Computed values

According to HSE06 on r2SCAN geometries, an O atom (neighbours In at 2.10 Å (which has 5 O), In at 2.14 Å (6 O), In at 2.15 Å (6 O); 2.76 Å from the defect) at an O vacancy holding one H (charge +1; as H on metal; the missing O was bonded to 2 In and 1 Ga; nearest metals Ga at 1.9 Å, In at 2.0 Å, In at 2.4 Å, Ga at 3.3 Å and Zn at 3.4 Å) in amorphous InGaZnO4 quenched at 3 K/ps (remark: such values missed their lab check; a learned potential made the glass) has a nuclear quadrupole coupling constant C_Q of ¹⁷O of 3.94 MHz and an EFG asymmetry parameter η of 0.48.